Computed values

formula & space group & method & remark & formation energy [eV/atom] \\
\hline
B$_2$NP & P-6m2 & rev-vdW-DF2 & - & 0.13 \\
Na$_2$YS$_2$F & Cmmm & PBEsol & - & -1.98 \\
In$_5$P$_3$As$_2$ & Cm & LDA & doubtful: it includes the strain energy of another functional's geometry & -0.21 \\
2H-SiGe & - & PBE & - & 0.04 \\
YAl$_3$B$_4$N$_8$ & Pmm2 & MACE-MPA-0 (machine-learned potential) & doubtful: it includes the strain energy of another functional's geometry & -0.63 \\
P2Se3 & P21/c & PBE+D3(BJ) & - & -0.03 \\
BaSrHfNbO6 & P42/mmc & AM05 & doubtful: it includes the strain energy of another functional's geometry & -3.20 \\
strontium zirconium tin oxide Sr$_2$ZrSnO$_6$ & I4/m & PBE & - & -2.77 \\
Cu2GaAlS4 & I-4 & WC & doubtful: it includes the strain energy of another functional's geometry & -0.73 \\
vanadium niobium sulfide VNbS$_4$ & I-4m2 & PBEsol & - & -0.82 \\
strontium vanadium manganese oxide SrVMn$_2$O$_7$ & Pmmn & PBE+U & - & -2.15 \\
InGa2AlSb4 & Cm & WC & doubtful: it includes the strain energy of another functional's geometry & -0.10 \\
zirconium hafnium oxide ZrHfO$_4$ & P-3m1 & PBE+D3(BJ) & - & -3.25 \\
scandium aluminum nitride ScAlN$_2$ & Pna2$_1$ & PBEsol & - & -1.62 \\
Cu2InAlTe4 & I-4 & PBEsol & - & -0.24 \\
LiScHfZrO$_6$ & I-4 & PBE & - & -3.06 \\